bare TiN(100), reaction MeSO3H → O3SMe* + H* (by O-H scission, with the H going to the surface's N; MeSO3H = methanesulfonic acid), 1.16 nm² cell, gas at 10 Pa | transition-state theory on optB88-vdW//r2SCAN+rVV10 (remark: r2SCAN+rVV10 missed its lab check on sticking probabilities; its electronic state is in doubt; no saddle was found; the product can fall back, so it assumes a further step that takes 1 s) | base-10 logarithm of the per-site net rate in s⁻¹ at 150 °C, assuming no competing reactions 4.4 | base-10 logarithm of the per-site net rate in s⁻¹ at 250 °C, assuming no competing reactions 4.4 | base-10 logarithm of the per-site net rate in s⁻¹ at 350 °C, assuming no competing reactions 4.0 | base-10 logarithm of the per-site net rate in s⁻¹ at 450 °C, assuming no competing reactions 1.7
amorphous Si₃N₄ surface with 4.3 NH₂ nm⁻² and 4.3 NH nm⁻², reaction MoOF4 → MoOF3* + F* (opening one of the surface's Si-N bonds), 1.16 nm² cell, gas at 10 Pa | transition-state theory on r2SCAN+rVV10 (remark: this method missed its lab check on sticking probabilities; an electron probably moves on adsorption; its edge-sharing tetrahedra may be unusually reactive; one patch of a glass that a learned potential made; the product can fall back, so it assumes a further step that takes 1 s; the slab has a lower form) | base-10 logarithm of the per-site net rate in s⁻¹ at 150 °C, assuming no competing reactions 2.0 | base-10 logarithm of the per-site net rate in s⁻¹ at 250 °C, assuming no competing reactions 1.6 | base-10 logarithm of the per-site net rate in s⁻¹ at 350 °C, assuming no competing reactions 0.0 | base-10 logarithm of the per-site net rate in s⁻¹ at 450 °C, assuming no competing reactions -1.8
hydroxylated monoclinic ZrO₂(1̄11) with 4.5 bridging OH nm⁻², reaction O-H* + HfCl4 → O-HfCl3* + HCl at a full inhibitor layer of ethanol (bound by EtOH + OH* → C2H5O* + H2O; 4.5 per nm²), less one molecule per cell,, 1.33 nm² cell, gas at 10 Pa | transition-state theory on optB88-vdW//r2SCAN+rVV10 (remark: not checked against measurements; from a constrained structure, not a true saddle; the true top may be higher; with estimated vibrations) | base-10 logarithm of the per-site net rate in s⁻¹ at 150 °C, assuming no competing reactions 4.1 | base-10 logarithm of the per-site net rate in s⁻¹ at 250 °C, assuming no competing reactions 4.1 | base-10 logarithm of the per-site net rate in s⁻¹ at 350 °C, assuming no competing reactions 4.1
a-TiO₂ (4.1 OH/nm²), reaction O-H* + HfCl4 → O-HfCl3* + HCl at a full inhibitor layer of acetic acid (bound by AcOH + OH* → C2H3O2* + H2O; 4.1 per nm²), less one molecule per cell,, 1.46 nm² cell, gas at 10 Pa | transition-state theory on rev-vdW-DF2//r2SCAN+rVV10 (remark: not checked against measurements; one patch of a glass that a learned potential made; with estimated vibrations) | base-10 logarithm of the per-site net rate in s⁻¹ at 150 °C, assuming no competing reactions 4.2 | base-10 logarithm of the per-site net rate in s⁻¹ at 250 °C, assuming no competing reactions 4.1 | base-10 logarithm of the per-site net rate in s⁻¹ at 350 °C, assuming no competing reactions 3.8
pristine Ru(0001), reaction SiMe2(NMe2)2 → C6H17N2Si* + H* (by C-H scission; SiMe2(NMe2)2 = bis(dimethylamino)dimethylsilane), 1.01 nm² cell, gas at 10 Pa | transition-state theory on rev-vdW-DF2//r2SCAN+rVV10 (remark: this method missed its lab check on sticking probabilities; assumes that the H is carried off) | base-10 logarithm of the per-site net rate in s⁻¹ at 150 °C, assuming no competing reactions 4.3 | base-10 logarithm of the per-site net rate in s⁻¹ at 250 °C, assuming no competing reactions 4.3 | base-10 logarithm of the per-site net rate in s⁻¹ at 350 °C, assuming no competing reactions 4.2 | base-10 logarithm of the per-site net rate in s⁻¹ at 450 °C, assuming no competing reactions 4.2
native copper oxide modeled as Cu₂O(100) with 5.6 bridging OH nm⁻², reaction Ru(chd)(CO)3 → Ru(chd)(CO)2* + CO (Ru(chd)(CO)3 = tricarbonyl(1,3-cyclohexadiene)ruthenium), 1.43 nm² cell, gas at 10 Pa | transition-state theory on optB88-vdW//r2SCAN+rVV10 (remark: r2SCAN+rVV10 missed its lab check on sticking probabilities) | base-10 logarithm of the per-site net rate in s⁻¹ at 150 °C, assuming no competing reactions -6.9 | base-10 logarithm of the per-site net rate in s⁻¹ at 250 °C, assuming no competing reactions -5.9 | base-10 logarithm of the per-site net rate in s⁻¹ at 350 °C, assuming no competing reactions -5.2 | base-10 logarithm of the per-site net rate in s⁻¹ at 450 °C, assuming no competing reactions -4.6
pristine W(110), reaction [C11H19O2]* + HfCp(NMe2)3 → NMe2* + [C11H19O2]Hf(C5H5)(NMe2)2* (HfCp(NMe2)3 = (cyclopentadienyl)tris(dimethylamido)hafnium) at a full inhibitor layer of 2,2,6,6-tetramethyl-3,5-heptanedione (enol) (bound by Hthd → C11H19O2* + ½ H2; 1.3 per nm²), 1.48 nm² cell, gas at 10 Pa | transition-state theory on optB88-vdW//r2SCAN+rVV10 (remark: not checked against measurements; from a constrained structure, not a true saddle; the final products' energy is unknown; with estimated vibrations) | base-10 logarithm of the per-site net rate in s⁻¹ at 150 °C, assuming no competing reactions -70.7 | base-10 logarithm of the per-site net rate in s⁻¹ at 250 °C, assuming no competing reactions -58.6 | base-10 logarithm of the per-site net rate in s⁻¹ at 350 °C, assuming no competing reactions -50.3
pristine Cu(111), reaction [C6H13S]* + Ru(tmm)(CO)3 → [C6H13S]Ru(tmm)(CO)2* + CO (Ru(tmm)(CO)3 = tricarbonyl(trimethylenemethane)ruthenium) at a full inhibitor layer of hexanethiol (bound by HexSH → C6H13S* + ½ H2; 6.1 per nm²), 1.48 nm² cell, gas at 10 Pa | transition-state theory on r2SCAN+rVV10 (remark: not checked against measurements; a structure isn't fully relaxed; from a constrained structure, not a true saddle; its electronic state is in doubt; the final products' energy is unknown; with estimated vibrations) | base-10 logarithm of the per-site net rate in s⁻¹ at 150 °C, assuming no competing reactions -107.9 | base-10 logarithm of the per-site net rate in s⁻¹ at 250 °C, assuming no competing reactions -87.4 | base-10 logarithm of the per-site net rate in s⁻¹ at 350 °C, assuming no competing reactions -73.4
amorphous SiO2 with 4.1 OH per nm², reaction O-H* + Ru(C6H6)(chd) → O-Ru(C6H6)(chd·H)* (Ru(C6H6)(chd) = (benzene)(1,3-cyclohexadiene)ruthenium) at a full inhibitor layer of acetic acid (bound by AcOH + OH* → C2H3O2* + H2O; 3.4 per nm²), less one molecule per cell,, 1.45 nm² cell, gas at 10 Pa | transition-state theory on r2SCAN+rVV10 (remark: not checked against measurements; a spectator ligand has slipped on or left its metal; an unconfirmed saddle; one patch of a glass that a learned potential made; the product can fall back, so it assumes a further step that takes 1 s; the slab has a lower form; with estimated vibrations) | base-10 logarithm of the per-site net rate in s⁻¹ at 150 °C, assuming no competing reactions -19.5 | base-10 logarithm of the per-site net rate in s⁻¹ at 250 °C, assuming no competing reactions -18.7 | base-10 logarithm of the per-site net rate in s⁻¹ at 350 °C, assuming no competing reactions -18.2
amorphous HfO2 with 6.7 OH per nm², reaction O-H* + Hf(NMe2)4 → O-Hf(NMe2)3* + HNMe2 (Hf(NMe2)4 = tetrakis(dimethylamido)hafnium) at a full inhibitor layer of trimethoxy(phenyl)silane (bound by SiPh(OMe)3 + H* → SiC8H11O2* + CH4O; 2.5 per nm²), less one molecule per cell,, 1.19 nm² cell, gas at 10 Pa | transition-state theory on rev-vdW-DF2//r2SCAN+rVV10 (remark: not checked against measurements; a higher saddle may lie on the way; a surface atom is drawn up, over an unknown barrier; an unconfirmed saddle; one patch of a glass that a learned potential made; the reference layer relaxed to a lower form; with estimated vibrations) | base-10 logarithm of the per-site net rate in s⁻¹ at 150 °C, assuming no competing reactions -7.3 | base-10 logarithm of the per-site net rate in s⁻¹ at 250 °C, assuming no competing reactions -6.8 | base-10 logarithm of the per-site net rate in s⁻¹ at 350 °C, assuming no competing reactions -6.5
a-Al₂O₃ (7.2 OH/nm²), reaction Mo(cht)(CO)3 → Mo(cht)(CO)2* + CO (Mo(cht)(CO)3 = tricarbonyl(cycloheptatriene)molybdenum) at a full inhibitor layer of ethanol (bound by EtOH + OH* → C2H5O* + H2O; 5.4 per nm²), 1.11 nm² cell, gas at 10 Pa | transition-state theory on rev-vdW-DF2//r2SCAN+rVV10 (remark: not checked against measurements; from a constrained structure, not a true saddle; one patch of a glass that a learned potential made; the final products' energy is unknown; the slab has a lower form; with estimated vibrations) | base-10 logarithm of the per-site net rate in s⁻¹ at 150 °C, assuming no competing reactions -63.0 | base-10 logarithm of the per-site net rate in s⁻¹ at 250 °C, assuming no competing reactions -51.4 | base-10 logarithm of the per-site net rate in s⁻¹ at 350 °C, assuming no competing reactions -43.5
pristine Mo(110), reaction Mo(NtBu)2(NMe2)2 → C12H29MoN4* + H* (by C-H scission; Mo(NtBu)2(NMe2)2 = bis(tert-butylimido)bis(dimethylamido)molybdenum), 1.54 nm² cell, gas at 10 Pa | transition-state theory on rev-vdW-DF2//r2SCAN+rVV10 (remark: this method missed its lab check on sticking probabilities; a lower path may exist; with estimated vibrations) | base-10 logarithm of the per-site net rate in s⁻¹ at 150 °C, assuming no competing reactions 4.1 | base-10 logarithm of the per-site net rate in s⁻¹ at 250 °C, assuming no competing reactions 4.1 | base-10 logarithm of the per-site net rate in s⁻¹ at 350 °C, assuming no competing reactions 4.1 | base-10 logarithm of the per-site net rate in s⁻¹ at 450 °C, assuming no competing reactions 4.0
a-WO₃ with 4.1 OH/nm² (W native oxide model), reaction O-[C5H13O2Si]* + Hf(NMe2)4 → O-Hf(NMe2)3* + [C5H13O2Si]NMe2 (Hf(NMe2)4 = tetrakis(dimethylamido)hafnium) at a full inhibitor layer of trimethoxy(propyl)silane (bound by Si(nPr)(OMe)3 + H* → SiC5H13O2* + CH4O; 2.0 per nm²), 1.46 nm² cell, gas at 10 Pa | transition-state theory on HSE06-D3(BJ)//r2SCAN+rVV10 (remark: not checked against measurements; from a constrained structure, not a true saddle; its electronic state is in doubt; one patch of a glass that a learned potential made; with estimated vibrations) | base-10 logarithm of the per-site net rate in s⁻¹ at 150 °C, assuming no competing reactions -31.0 | base-10 logarithm of the per-site net rate in s⁻¹ at 250 °C, assuming no competing reactions -26.1 | base-10 logarithm of the per-site net rate in s⁻¹ at 350 °C, assuming no competing reactions -22.8